* ligand loss from adsorbed Ir(cyclo[C(CH$_2$)CHCHCHCH])(chd) to give Ir(chd)* and cyclo[C(CH$_2$)CHCHCHCH]* on Ir(211), chd: 1,3-cyclohexadiene: RPBE//rev-vdW-DF2 (remark: this method puts whole depositions too far uphill; a pose with a barely broken bond is lower) reaction energy with each species adsorbed separately -0.92 eV
* elementary step AlHF$_2$* → AlHF* + F* at the Al/Ir-terminated (110) surface of IrAl: optB88-vdW//rev-vdW-DF2 (remark: this method puts whole depositions too far uphill; a bond is so stretched that an adsorbate may be little more than its pieces) reaction energy with each species adsorbed separately 1.00 eV
* dissociation step *CCHCO → *CHC + *CO on the (110) facet of Mo: rev-vdW-DF2 (remark: not checked against measurements) reaction energy with each species adsorbed separately -0.60 eV
* silicon-rich amorphous SiN:H containing 13 at.% hydrogen (modeled as Si$_{52}$N$_{56}$H$_{16}$), reaction Si-N + HF → Si-F + H-N of one molecule with one Si-N bond, averaged over 3 representative bonds: rev-vdW-DF2 on r2SCAN+rVV10 geometries (remark: the same calculation in r2SCAN+rVV10 missed its lab check on reaction energies; the glass is a bond-switching model; many such bonds gave no path; at some sites the attacked bond doesn't fully break) reaction energy relative to the gas-phase molecule and the pristine glass (negative = exothermic) 0.64 eV
* Si$_{0.5}$Ge$_{0.5}$(100)-(2×1) with one Cl per dimer atom, etch step (*Si)SiCl3 + *Ge-Cl → *Si-*Ge + SiCl4(g), where the two that stay were already bonded before the step (SiCl4 leaving, with a neighbour's Cl; once the site has reacted with 2 HCl), 1.22 nm^2 surface supercell: rev-vdW-DF2//r2SCAN+rVV10 (remark: not checked against measurements; includes the strain of a crowded layer; one random arrangement of the alloy) energy change of the surface reaction up to the adsorbed products, without desorption 0.15 eV
* bare Co(0001), reaction AlMe3 → AlMe2* + Me* (AlMe3 = trimethylaluminium), 0.84 nm² cell: rev-vdW-DF2//r2SCAN+rVV10 (remark: not checked against measurements) energy of the adsorbed products relative to the separated reactants -1.63 eV
* Cu$_2$O(100) with bridging OH at an areal density of 5.6/nm², standing in for copper's native oxide, reaction HfCl4 → HfCl3* + Cl* at a full inhibitor layer of ethanol (bound by EtOH + OH* → C2H5O* + H2O; 5.6 per nm²), less one molecule per cell,, simulation cell cross-section 1.43 nm²: optB88-vdW//r2SCAN+rVV10 (remark: not checked against measurements; a product has no bond to the surface, and might desorb) energy of the adsorbed products relative to the separated reactants -1.63 eV
* surface decomposition of SiF$_3$CH$_3$* to SiF$_2$CH$_3$* + F* on the Si termination of TaSi$_2$(10$\bar{1}$2): optB88-vdW//rev-vdW-DF2 (remark: not checked against measurements) reaction energy with each species adsorbed separately 0.05 eV
* dried amorphous SiO2, with strained, exposed Si and 1.4 free OH per nm², reaction SiHCl3 → SiCl3* + H*, 1.45 nm² cell: ωB97M-V//r2SCAN+rVV10 (remark: not checked against measurements; one patch of a glass that a learned potential made; the slab has a lower form) energy of the adsorbed products relative to the separated reactants -1.68 eV
* surface reaction CH$_3$CH$_2$CHCH$_2$_ads → CH$_3$CHCHCH$_2$_ads + H_ads on single-crystal Ru(10$\bar{1}$5): optB88-vdW//rev-vdW-DF2 (remark: not checked against measurements) reaction energy with each species adsorbed separately -0.57 eV
* cleavage of hydrogen from surface-bound CH$_2$CHCH$_2$, with CH$_2$CCH$_2$ and H both staying adsorbed, on θ-CuAl$_2$(001) terminated by aluminum: RPBE//rev-vdW-DF2 (remark: not checked against measurements) reaction energy with each species adsorbed separately 0.40 eV
* surface reaction PF$_2$O_ads → PF$_2$_ads + O_ads on single-crystal Rh(211): optB88-vdW//rev-vdW-DF2 (remark: not checked against measurements) reaction energy with each species adsorbed separately 0.35 eV
* elementary step CH$_3$O* → HCHO* + H* on the Al-terminated (110) surface of γ-TiAl: RPBE//rev-vdW-DF2 (remark: not checked against measurements) reaction energy with each species adsorbed separately 0.26 eV
* surface reaction SiClN(C(CH$_3$)(NCH$_3$))(CH$_3$)(ads) → SiN(C(CH$_3$)(NCH$_3$))(CH$_3$)(ads) + Cl(ads) on NiSi(111) (Ni/Si termination): r2SCAN+rVV10//rev-vdW-DF2 (remark: not checked against measurements) reaction energy with each species adsorbed separately -1.11 eV
* surface step H$_2$O* + Cl* → HCl* + OH* on the Al/Rh-terminated (110) face of RhAl: optB88-vdW//rev-vdW-DF2 (remark: not checked against measurements) reaction energy with each species adsorbed separately 0.81 eV
* splitting of adsorbed TaNBr$_4$ into adsorbed TaNBr$_3$ and one bromine adatom on the nitrogen-terminated (10$\bar{1}$1) plane of epsilon-phase TaN: rev-vdW-DF2 (remark: this method puts whole depositions too far uphill) reaction energy with each species adsorbed separately -1.35 eV
* bare α-Al2O3(0001), reaction InMe3 → InMe2* + Me* (dissociative adsorption), slab area 1.37 nm² per cell: rev-vdW-DF2//r2SCAN+rVV10 (remark: not checked against measurements; other bonds change too) energy of reaction from isolated reactants to product -2.40 eV
* amorphous Si3N4 with 4.3 NH2 and 4.3 NH per nm², reaction Hthd → thd* + H* (by O-H scission, opening one of the surface's Si-N bonds; Hthd = 2,2,6,6-tetramethyl-3,5-heptanedione (enol)), 2.33 nm² cell: optB88-vdW//r2SCAN+rVV10 (remark: not checked against measurements; its edge-sharing tetrahedra may be unusually reactive; one patch of a glass that a learned potential made; the slab has a lower form) energy of the adsorbed products relative to the separated reactants -0.78 eV
* Al(CH$_2$CHCH$_2$)I* → AlI* + CH$_2$CHCH$_2$* on Al/Co-terminated CoAl(110): optB88-vdW//rev-vdW-DF2 (remark: this method puts whole depositions too far uphill) reaction energy with each species adsorbed separately -0.20 eV
* amorphous WO3 with 4.1 OH per nm² (a model of tungsten's native oxide), reaction [C2H3O2]* + Ru(tmm)(CO)3 → [C2H3O2]Ru(tmm)(CO)2* + CO (Ru(tmm)(CO)3 = tricarbonyl(trimethylenemethane)ruthenium) at a full inhibitor layer of acetic acid (bound by AcOH + OH* → C2H3O2* + H2O; 3.4 per nm²), 1.46 nm² cell: HSE06-D3(BJ)//r2SCAN+rVV10 (remark: not checked against measurements; one patch of a glass that a learned potential made) energy of the adsorbed products relative to the separated reactants 0.79 eV, reaction energy to the fully separated products, referenced to the separated reactants 0.95 eV
* surface reaction CHC(CF$_2$)O_ads → CHC(CF)O_ads + F_ads on single-crystal Cu(111): rev-vdW-DF2 (remark: not checked against measurements) reaction energy with each species adsorbed separately -0.01 eV
* the reaction HN(CH3)2* → N(CH3)2* + H* on W(110): rev-vdW-DF2 (remark: not checked against measurements) reaction energy with each species adsorbed separately -0.73 eV
* reaction Ni(CO)* → Ni* + CO* on Ni-terminated δ-Ni2Si(100) (axes b < a < c): r2SCAN+rVV10//rev-vdW-DF2 (remark: this method puts whole depositions too far uphill) reaction energy with each species adsorbed separately 0.05 eV
* dissociation of adsorbed CCHCHCHCHC into 2 adsorbed CHCHC on the Si-terminated Mo$_3$Si(110) surface: RPBE//rev-vdW-DF2 (remark: not checked against measurements) reaction energy with each species adsorbed separately -0.74 eV